First-principles data

We ran AM05 on the Vac_Si^0 defect (site 1 of 2) in SiO2 (P-1) (36-site supercell, μ_O at the O-rich limit) (remark: doubtful: it includes the strain energy of another functional's geometry) and found that its defect formation enthalpy ΔHf is 7.66 eV.
We ran DFT (LDA) on the Vac_Al^0 defect (site 1 of 3) in Ga3Al3PSb5 (P3m1) (36-atom simulation cell, with respect to the elemental phases) (remark: doubtful) and found that its defect formation enthalpy ΔHf is 2.12 eV.
When the Nb_Se^0 defect in niobium selenide (Nb5Se4) (I4/m) (27-site supercell, μ_Nb at the Nb-rich limit) is calculated with LAK (remark: doubtful: it includes the strain energy of another functional's geometry), the defect formation enthalpy ΔHf is 1.55 eV.
We ran DFT-r2SCAN on the Ti_Ge^0 defect in ordered TiSi0.5Ge0.5 (C2/m) (32-atom simulation cell, with respect to the elemental phases) (remark: doubtful: it includes the strain energy of another functional's geometry) and found that its defect formation enthalpy ΔHf is 0.15 eV.
When a neutral Cd vacancy in CdMnS2 (R3m) (28-atom cell, from the pure elements) is calculated with PET-OMat-S+D3(BJ) (machine-learned potential), the defect formation enthalpy ΔHf is 2.27 eV.
We ran DFT (LDA) on a neutral C interstitial in Li (Im-3m) (54-atom cell, from the pure elements) (remark: doubtful: it includes the strain energy of another functional's geometry) and found that its defect formation enthalpy ΔHf is 1.72 eV.
When the Vac_Ge^0 defect (site 2 of 2) in GeSi2N4 (Pm) (42-atom simulation cell, with respect to the elemental phases) is calculated with RPBE+D3 (remark: doubtful: it includes the strain energy of another functional's geometry), the defect formation enthalpy ΔHf is 8.18 eV.
When the H_i^0 defect in rutile GeO2 (24-site supercell, μ_Ge at the Ge-rich limit) is calculated with DFT (LDA), the defect formation enthalpy ΔHf is 1.72 eV.
When a neutral Al-on-Ga antisite in GaAl3N4 (Pmn21) (32-atom cell, from the pure elements) is calculated with DFT-PBEsol, the defect formation enthalpy ΔHf is -1.81 eV.
When the H_i^0 defect in hexagonal La2O2S (P-3m1) (30-atom simulation cell, with respect to the elemental phases) is calculated with DFT-PBEsol, the defect formation enthalpy ΔHf is 1.84 eV.
When the Vac_O^0 defect (next to 1 Ru and 2 W) in tungsten ruthenium oxide (WRuO4) (P-42_1m) (24-atom simulation cell, with respect to the elemental phases) is calculated with DFT-r2SCAN, the defect formation enthalpy ΔHf is 4.78 eV.
When the Ni_Ta^0 defect in tantalum nickel silicide (TaNiSi) (F-43m) (24-atom simulation cell, with respect to the elemental phases) is calculated with DFT-PBE (remark: doubtful: it includes the strain energy of another functional's geometry), the defect formation enthalpy ΔHf is -0.52 eV.
When the Vac_Al^0 defect (site 1 of 4) in Mo3Al8 intermetallic (C2/m) (33-site supercell, μ_Al at the Al-rich limit) is calculated with DFT-r2SCAN, the defect formation enthalpy ΔHf is 2.64 eV.
When the Al_Cu^0 defect in AuCuAl4 intermetallic (Cccm) (36-atom simulation cell, with respect to the elemental phases) is calculated with DFT-PBEsol, the defect formation enthalpy ΔHf is 0.55 eV.
When a neutral Ge interstitial in SnGe2 (P-6m2) (36-atom cell, Sn-rich) is calculated with PBE+D3(BJ), the defect formation enthalpy ΔHf is 1.68 eV.
We ran DFT-PBE on the Ni_Be^0 defect in beryllium nickel silicide (Be4NiSi) (F-43m) (24-atom simulation cell, with respect to the elemental phases) (remark: doubtful: it includes the strain energy of another functional's geometry) and found that its defect formation enthalpy ΔHf is -1.63 eV.